Calculated properties

Calculations on a (0001)-oriented rhombohedral InCu3O2 surface (R-3m, No. 166) (film thickness 9.7 Å) with PBEsol yield a specific surface energy of 0.2 J/m^2.
With MACE-MPA-0 (machine-learned potential), we obtain for a (10-10)-oriented hexagonal CoPd surface (P6_3/mmc, No. 194) (film thickness 4.6 Å) a specific surface energy of 1.5 J/m^2.
With PBEsol, we obtain for the (100) surface of TiSe (Pnma) (6.4 Å film) a specific surface energy of 1.4 J/m^2.
With PET-OMAD-S (machine-learned potential), we obtain for a (111)-oriented fluorite-type PtSn2 surface (Fm-3m, No. 225) (film thickness 7.6 Å) a specific surface energy of 0.6 J/m^2.
With PBEsol, we obtain for a (11-20)-oriented rhombohedral HgZnTe2 surface (R3m, No. 160) (film thickness 8.9 Å) a specific surface energy of 0.2 J/m^2.
Calculations on the (10-10) surface of α-AlF3 (R-3c) (7.1 Å film) with PET-OMat-S (machine-learned potential) yield a specific surface energy of 0.8 J/m^2.
With PET-OMat-S (machine-learned potential), we obtain for the (010) surface of Ca2Cu (Pnma) (8.3 Å film) a specific surface energy of 0.6 J/m^2.
With PBEsol, we obtain for a (10-10)-oriented hexagonal CuBi surface (P6_3/mmc, No. 194) (film thickness 7.5 Å) a specific surface energy of 0.5 J/m^2.
With PBEsol, we obtain for a (10-10)-oriented rhombohedral NiPt surface (R-3m, No. 166) (film thickness 5.4 Å) (remark: doubtful: it includes the strain energy of another functional's geometry) a specific surface energy of 2.6 J/m^2.
Measurements on Fe (Im-3m) find a mean surface energy of 2.1 J/m² (generally measured just below the melting point). Calculations on a (110)-oriented α-Fe surface (film thickness 13.8 Å) with MEAM (force field) yield a specific surface energy of 2.4 J/m^2.
Measurements on Ti (P63/mmc) find a mean surface energy of 1.7 J/m². With PBE, we obtain for a (0001)-oriented alpha-Ti surface (film thickness 11.5 Å) (remark: doubtful: it includes the strain energy of another functional's geometry) a specific surface energy of 2.0 J/m^2.
With PBE, we obtain for the (001) surface of Mo2CoS4 (C2/m) (16.1 Å film) a specific surface energy of 1.9 J/m^2.
With r2SCAN, we obtain for a (110)-oriented tetragonal Ni2Au3Al3 surface (P4mm, No. 99) (film thickness 4.6 Å) a specific surface energy of 1.0 J/m^2.
Calculations on a (001)-oriented orthorhombic RhGe surface (Pnma, No. 62) (film thickness 16.1 Å) with PBE (remark: doubtful: it includes the strain energy of another functional's geometry) yield a specific surface energy of 1.5 J/m^2.
With PBE, we obtain for a (110)-oriented tetragonal Nb4TiN5 surface (I4/mmm, No. 139) (film thickness 8.8 Å) a specific surface energy of 1.1 J/m^2.
Calculations on a (100)-oriented orthorhombic PtNiGe2 surface (Pmn2_1, No. 31) (film thickness 5.4 Å) with rev-vdW-DF2 (remark: doubtful: it includes the strain energy of another functional's geometry) yield a specific surface energy of 1.5 J/m^2.
Calculations on a (010)-oriented orthorhombic Ta2WMo surface (Immm, No. 71) (film thickness 6.9 Å) with SevenNet-0 (machine-learned potential) yield a specific surface energy of 2.8 J/m^2.
Calculations on a (100)-oriented tetragonal SnSiO4 surface (P-42_1m, No. 113) (film thickness 8.9 Å) with PBEsol yield a specific surface energy of 1.1 J/m^2.
With r2SCAN, we obtain for a (010)-oriented orthorhombic WSiGe surface (Pmmn, No. 59) (film thickness 16.1 Å) a specific surface energy of 2.1 J/m^2.
Calculations on a (11-20)-oriented trigonal CaCd2As2 surface (P-3m1, No. 164) (film thickness 8.9 Å) with MS2 (remark: doubtful: it includes the strain energy of another functional's geometry) yield a specific surface energy of 0.7 J/m^2.
With LDA, we obtain for a (110)-oriented full-Heusler MnRh2Sn surface (film thickness 6.6 Å) (remark: doubtful: it includes the strain energy of another functional's geometry) a specific surface energy of 1.8 J/m^2.
Calculations on a (110)-oriented orthorhombic CoPtAuCu surface (Pmm2, No. 25) (film thickness 8.9 Å) with SevenNet-0 (machine-learned potential) yield a specific surface energy of 1.3 J/m^2.
Calculations on a (110)-oriented tetragonal Ni2Cu3 surface (I4/mmm, No. 139) (film thickness 7.0 Å) with PBE (remark: doubtful: it includes the strain energy of another functional's geometry) yield a specific surface energy of 2.1 J/m^2.
With LDA, we obtain for the (001) surface of Ga2PAs (C2/m) (20.0 Å film) (remark: doubtful: it includes the strain energy of another functional's geometry) a specific surface energy of 1.1 J/m^2.